Computed values

When thermal TiSi2 ALD with TiCl4 in the first half-cycle and Si2H6 in the second, on the Si termination of C49-TiSi2(021) (a < c < b) (doses: 10 Pa for 2 s then 100 Pa for 10 s, with 5 s purges) is calculated with a mean-field microkinetic model on r²SCAN+rVV10//rev-vdW-DF2 (worse than guessing on published processes) (remark: this model missed its lab check; some by-products' volatility is assumed; no growth of TiSi2; that may be false, as this functional puts deposition too far uphill), the net Si gain per ALD cycle at a substrate temperature of 400 °C is -0.013 atoms/nm² and the net Ti gain per ALD cycle at a substrate temperature of 400 °C is -0.0064 atoms/nm².
When thermal ALD of IrSi on Si-terminated IrSi(011) (axes b < a < c) from IrCp(CO)2, then SiHCl3, then H2 (doses: 10 Pa for 2 s then 100 Pa for 10 s then 100 Pa for 10 s, with 5 s purges) is calculated with a mean-field microkinetic model on optB88-vdW//rev-vdW-DF2 (worse than guessing on published processes) (remark: this model missed its lab check; growth from the precursor alone may be false; the precursor already loosens a ligand as it lands; the model has no sink for the precursor's carbon, so any that stays limits growth; some by-products' volatility is assumed; no growth of IrSi; that may be false, as this functional puts deposition too far uphill), the net Si gain per ALD cycle at a substrate temperature of 200 °C is 0.011 atoms/nm².
When thermal atomic layer deposition of WSi2 from WOCl4 followed by Si2H6 on the Si-terminated (112) surface of tetragonal WSi2 (doses: 10 Pa for 2 s then 100 Pa for 10 s, with 5 s purges) is calculated with a mean-field microkinetic model on optB88-vdW//rev-vdW-DF2 (worse than guessing on published processes) (remark: this model missed its lab check; some by-products' volatility is assumed; saturation is unsure, as dense layers rebuild the surface; no growth of WSi2, with solid SiO2 favoured; that may be false, as this functional puts deposition too far uphill; not yet steady), the net Si gain per ALD cycle at a substrate temperature of 200 °C is 0.47 atoms/nm² and the net W gain per ALD cycle at a substrate temperature of 200 °C is 0.029 atoms/nm².
We ran a mean-field microkinetic model on r²SCAN+rVV10//rev-vdW-DF2 (worse than guessing on published processes) on thermal ALD of Ti5Si3 on Si/Ti-terminated Ti5Si3(0001) from Ti(C6H6)2, then SiH3Cl (doses: 10 Pa for 2 s then 100 Pa for 10 s, with 5 s purges) (remark: this model missed its lab check; growth from the precursor alone may be false; the model has no sink for the precursor's carbon, so any that stays limits growth; no growth of Ti5Si3, with solid TiH2 favoured; that may be false, as this functional puts deposition too far uphill; the lack of growth may be false, as a ligand can't leave in the model) and found that its net Si gain per ALD cycle at a substrate temperature of 100 °C is 0.00 atoms/nm² and its net Ti gain per ALD cycle at a substrate temperature of 100 °C is 0.00 atoms/nm².